crystal; case; theory; share of the lattice thermal conductivity that is tunnelling between modes at 300 K by the Boltzmann equation in r2SCAN+U, with one element's mass changed [%]; share of the heat-carrying phonons' scattering that is by four-phonon collisions at 300 K by the Boltzmann equation in r2SCAN+U, with one element's mass changed [%]; free path beyond which half of the heat is carried at 300 K by the Boltzmann equation in r2SCAN+U, with one element's mass changed [nm]; lattice thermal conductivity along a at 300 K by the Boltzmann equation in r2SCAN+U, with one element's mass changed [W/(m K)]; lattice thermal conductivity along b at 300 K by the Boltzmann equation in r2SCAN+U, with one element's mass changed [W/(m K)]; lattice thermal conductivity along c at 300 K by the Boltzmann equation in r2SCAN+U, with one element's mass changed [W/(m K)]
3R-CuScO2; temperature: 300, grain: 20, mass of: Sc, mass: 27.0; Boltzmann equation in r²SCAN+U, with Sc's mass set to 27; 0.74; 14.4; 41.7; 26.31; 26.31; 36.53